First-principles data

iPrOH adsorbed on α-cristobalite SiO2(101) with 2.4 OSiMe3 and 2.4 OH per nm², coverage 0.61 per nm², intact
functional: r²SCAN+rVV10
remark: one of several forms of this termination
deformation energy of the surface: 0.16 eV
deformation energy of the adsorbate: 0.01 eV
interaction energy of the deformed adsorbate and surface: -1.00 eV
nonlocal dispersion term of the adsorption energy: -0.36 eV